Compound & Symmetry & Method & Result \\
\hline
tetragonal Fe$_{3}$NbTa$_{2}$ & P4/mmm & r²SCAN+SOC & m$_{orb}$(Ta) for M ∥ c -0.011 Bohr magnetons; m$_{orb}$(Nb) for M ∥ c 0.001 Bohr magnetons; orbital magnetic moment of tantalum with spins along the a axis -0.006 Bohr magnetons \\
Pd2Pt & I4/mmm & r²SCAN+SOC & m$_{orb}$(Pd) for M ∥ c 0.034 Bohr magnetons; m$_{orb}$(Pt) for M ∥ c 0.086 Bohr magnetons; orbital magnetic moment of palladium with spins along the a axis 0.014 Bohr magnetons; orbital magnetic moment of platinum with spins along the a axis 0.151 Bohr magnetons \\
NiAs-type CrSb & P6$_{3}$/mmc & r²SCAN+SOC & m$_{orb}$(Cr) for M ∥ c 0.011 Bohr magnetons; orbital magnetic moment of chromium with spins along the a axis 0.003 Bohr magnetons \\
tetragonal PdNi$_{2}$Co & P4/mmm & r²SCAN+SOC & m$_{orb}$(Pd) for M ∥ c 0.023 Bohr magnetons; orbital magnetic moment of palladium with spins along the a axis 0.019 Bohr magnetons \\
MnPt9Ga2 & P4/mmm & r²SCAN+SOC & m$_{orb}$(Mn) for M ∥ c 0.024 Bohr magnetons; orbital magnetic moment of manganese with spins along the a axis 0.031 Bohr magnetons \\
TiMnSi & P-62m & r²SCAN+SOC & m$_{orb}$(Mn) for M ∥ c 0.009 Bohr magnetons; orbital magnetic moment of titanium with spins along the a axis -0.011 Bohr magnetons; orbital magnetic moment of manganese with spins along the a axis 0.010 Bohr magnetons \\
LaCo2BC & Cmcm & r²SCAN+SOC & μ$_{orb}$ of B (spins ∥ b) -0.003 Bohr magnetons; orbital magnetic moment of boron with spins along the a axis -0.003 Bohr magnetons \\
hexagonal CrY$_{6}$Sb$_{2}$ & P-62m & r²SCAN+SOC & m$_{orb}$(Sb) for M ∥ c 0.002 Bohr magnetons; orbital magnetic moment of antimony with spins along the a axis 0.003 Bohr magnetons \\
tetragonal InRh$_{2}$CoB & P4/mmm & r²SCAN+SOC & m$_{orb}$(Co) for M ∥ c 0.090 Bohr magnetons; m$_{orb}$(Rh) for M ∥ c 0.002 Bohr magnetons; orbital magnetic moment of cobalt with spins along the a axis 0.036 Bohr magnetons \\
cubic Ni$_{16}$Mn$_{6}$P$_{7}$ & Fm-3m & r²SCAN+SOC & m$_{orb}$(Mn) for M ∥ c 0.014 Bohr magnetons; orbital magnetic moment of manganese with spins along the a axis 0.015 Bohr magnetons \\
tetragonal In$_{4}$Ir$_{5}$Fe & P4/mmm & r²SCAN+SOC & m$_{orb}$(Fe) for M ∥ c 0.098 Bohr magnetons; Fe orbital moment for magnetization along [110] 0.075 Bohr magnetons \\
tetragonal ZnPt$_{9}$Co$_{2}$ & P4/mmm & r²SCAN+SOC & m$_{orb}$(Co) for M ∥ c 0.066 Bohr magnetons; Co orbital moment for magnetization along [110] 0.067 Bohr magnetons \\
Ba2MnSe3 & Cmcm & r²SCAN+SOC & Mn orbital magnetic moment (spin quantization axis along [1 0.05 0]) 0.018 Bohr magnetons; Mn orbital magnetic moment (spin quantization axis along [−0.45 1 0]) 0.017 Bohr magnetons \\
trigonal Cu$_{2}$Mn$_{2}$Sr$_{3}$P$_{4}$ & P-3m1 & r²SCAN+SOC & m$_{orb}$(Mn) for M ∥ c 0.004 Bohr magnetons; orbital magnetic moment of manganese with spins along the a axis 0.007 Bohr magnetons \\
triclinic MnSr$_{2}$N$_{3}$ & P-1 & r²SCAN+SOC & Mn orbital magnetic moment (spin quantization axis along [1 0.63 0.37]) -0.010 Bohr magnetons; Mn orbital magnetic moment (spin quantization axis along [−0.58 1 −0.39]) -0.011 Bohr magnetons \\
tetragonal Rh$_{4}$Cr$_{3}$Mo & I4/mmm & r²SCAN+SOC & m$_{orb}$(Mo) for M ∥ c -0.019 Bohr magnetons \\
tetragonal Ga$_{8}$MnSc$_{2}$ & P4/mmm & r²SCAN+SOC & m$_{orb}$(Sc) for M ∥ c -0.003 Bohr magnetons; m$_{orb}$(Mn) for M ∥ c 0.007 Bohr magnetons; orbital magnetic moment of scandium with spins along the a axis -0.002 Bohr magnetons; orbital magnetic moment of manganese with spins along the a axis 0.020 Bohr magnetons \\
CrI2 & C2/m & r²SCAN+SOC & I orbital moment for magnetization along [1 0 −1] 0.016 Bohr magnetons; Cr orbital moment for magnetization along [101] 0.021 Bohr magnetons; I orbital moment for magnetization along [101] 0.013 Bohr magnetons \\
NiRhPd4 & C2/m & r²SCAN+SOC & Ni orbital magnetic moment (spin quantization axis along [0.44 0 1]) 0.074 Bohr magnetons; Rh orbital magnetic moment (spin quantization axis along [0.44 0 1]) 0.094 Bohr magnetons; Rh orbital magnetic moment (spin quantization axis along [−0.18 0 1]) 0.082 Bohr magnetons \\
tetragonal Rh$_{4}$FeTiMg$_{2}$ & P4/mmm & r²SCAN+SOC & m$_{orb}$(Fe) for M ∥ c 0.059 Bohr magnetons; m$_{orb}$(Rh) for M ∥ c 0.023 Bohr magnetons; orbital magnetic moment of iron with spins along the a axis 0.060 Bohr magnetons; orbital magnetic moment of rhodium with spins along the a axis 0.022 Bohr magnetons \\
AlCrSe3 & P21/m & r²SCAN+SOC & μ$_{orb}$ of Cr (spins ∥ b) -0.002 Bohr magnetons; Cr orbital magnetic moment (spin quantization axis along [−0.41 0 1]) -0.002 Bohr magnetons \\
rhombohedral PdMnSr$_{2}$O$_{6}$ & R-3 & r²SCAN+SOC & m$_{orb}$(Mn) for M ∥ c -0.005 Bohr magnetons; m$_{orb}$(Pd) for M ∥ c 0.002 Bohr magnetons; orbital magnetic moment of manganese with spins along the a axis -0.003 Bohr magnetons; orbital magnetic moment of palladium with spins along the a axis 0.003 Bohr magnetons \\
tetragonal Rh$_{2}$MnW & P4/mmm & r²SCAN+SOC & m$_{orb}$(W) for M ∥ c -0.079 Bohr magnetons; m$_{orb}$(Mn) for M ∥ c 0.006 Bohr magnetons; orbital magnetic moment of tungsten with spins along the a axis -0.055 Bohr magnetons; orbital magnetic moment of manganese with spins along the a axis 0.009 Bohr magnetons \\
FePt9Ga2 & P4/mmm & r²SCAN+SOC & orbital magnetic moment of iron with spins along the a axis 0.052 Bohr magnetons; μ$_{orb}$ of Fe (spins ∥ b) 0.058 Bohr magnetons \\